crystal  space group  theory  energy of formation [eV/atom]
Co$_{2}$Ni$_{2}$Ir$_{5}$  C2/m  r2SCAN  0.06
Sr2AuSn  P4/mmm  r2SCAN  -0.74
Y4Pd3  R-3m  r2SCAN  -0.72
YMnO3  P21/m  r²SCAN+U  -3.01